DFT results

- 4H-SiC (P63mc), interstitial Fe, 4H polytype, charge +1, spin 3/2, about C3v symmetry, nucleus: Si with 4 C at 1.88 to 1.90 Å, 3.87 Å from the atom with the most spin, mean of 3 alike: PBEsol on HSE06 geometries Voronoi atomic spin population ρ 0.013 electrons
- monoclinic HfO2 (P21/c), C on O's site next to C on O's site, charge +1, spin 1/2, on the O site with 3 Hf at a mean 2.08 Å and the O site with 3 Hf at a mean 2.08 Å, about C1 symmetry, nucleus: Hf with 5 O at 2.08 to 2.18 Å and 2 C at 2.22 to 2.29 Å, 2.29 Å from the atom with the most spin: r2SCAN on HSE06 geometries Voronoi atomic spin population ρ 0.163 electrons
- α-quartz SiO2 (P3221), F on O's site next to F on O's site, charge -1, spin 1/2, about C1 symmetry, nucleus: F with 1 Si at 1.58 Å, part of the defect, 3.09 Å from the atom with the most spin: PBEsol on HSE06 geometries (remark: this charge is never the stable one) Voronoi atomic spin population ρ 0.001 electrons
- diamond cubic Si, substitutional Ti atom (Ti_Si), charge -1, spin 1/2, about D2d symmetry, nucleus: Si with 4 Si at 2.34 to 2.36 Å, 3.87 Å from the atom with the most spin, mean of 4 alike: PBEsol on HSE06 geometries (remark: sensitive to the k-mesh) Voronoi atomic spin population ρ 0.003 electrons
- beta-Si₃N₄ (P6₃/m, No. 176), H interstitial paired with a missing N atom (Hᵢ–V_N), charge +1, spin 1/2, on the N site with 3 Si at a mean 1.73 Å, about Cs symmetry, nucleus: Si with 1 H at 1.54 Å and 3 N at 1.70 to 1.71 Å, 3.38 Å from the atom with the most spin: HSE06 (remark: this charge is never the stable one) Voronoi atomic spin population ρ 0.083 electrons, atomic s spin population ρ_s (PAW sphere) 0.028 electrons, l = 1 component of the spin population in the atom's PAW sphere 0.065 electrons, d-projected spin magnetization within the atom's PAW sphere 0.014 electrons